Simulation summary

a collision-limit estimate on ωB97M(2)//PBE0-D3(BJ) predicts that the gas-phase reaction YCp2(NEt2) → YCp2 + NEt2 (remark: not checked against measurements) has a log10 of an upper bound on the high-pressure rate constant in s⁻¹ (200 °C) of -18.2, a log10 of an upper bound on the high-pressure rate constant in s⁻¹ (300 °C) of -11.5 and a log10 of an upper bound on the high-pressure rate constant in s⁻¹ (400 °C) of -6.8.